[r2SCAN meta-GGA] InK4BrCl4 in Cm, (001) plane strained biaxially by -2.4%: largest In–ligand distance in the first coordination shell = 3.271 Å, ε⊥ (normal to the (001) plane) = 1.927 %
[HSE06 hybrid DFT] Cu2In2S3Te in C2, at 4 GPa: largest In–ligand distance in the first coordination shell = 2.710 Å, change in cell volume = -5.642 %
[r2SCAN meta-GGA] Ba-Zn-Hg-In compound Ba6Zn2HgIn3 in Immm: largest In–ligand distance in the first coordination shell = 3.655 Å
[r2SCAN meta-GGA] ScIn2SiS2 in C2/c, at 1 GPa: largest In–ligand distance in the first coordination shell = 3.154 Å, change in cell volume = -1.748 %
[GGA-PBEsol] GaIn3As2Sb2 in Fmm2, (001) plane strained biaxially by -0.75%: largest In–ligand distance in the first coordination shell = 2.778 Å, ε⊥ (normal to the (001) plane) = 0.796 %
[r2SCAN meta-GGA] strontium lutetium indium telluride (Sr2LuInTe4) in P2/m, external pressure of 3 GPa: largest In–ligand distance in the first coordination shell = 3.206 Å, change in cell volume = -6.916 %
[HSE06 hybrid DFT] HfIn2SiO7 in Cm, uniaxially strained by -0.8% along [001]: largest In–ligand distance in the first coordination shell = 2.473 Å, mean transverse strain ε_trans = 0.255 %
[r2SCAN meta-GGA] Ag-In compound Ag13In3 in Amm2, uniaxially strained by -1% along [100]: largest In–ligand distance in the first coordination shell = 3.119 Å, mean transverse strain ε_trans = 0.445 %